| compound | symmetry | system | theory | result |
|---|---|---|---|---|
| Sn2HgSeTe2 | I4/mmm | - | SevenNet-l3i5 (machine-learned potential) | C44 2.05 GPa; Poisson's ratio (Voigt–Reuss–Hill average) 0.293 |
| NaIBr | Cm, no. 8 | - | DFT-PBEsol | mean distance d_avg of the 8 nearest atoms from the Na site 3.331 angstrom |
| SnCdCs₂TeSe₃ | Cm, no. 8 | - | r2SCAN+D3(BJ)-ATM | computed VBM–CBM gap 2.04 eV |
| InAu2Sb | P4/mmm | +1% uniaxial strain along [100] | DFT-r2SCAN | N(E) within ~0.2 eV of EF 0.373 states/eV per atom; average Fermi velocity 11.10 10⁵ m/s |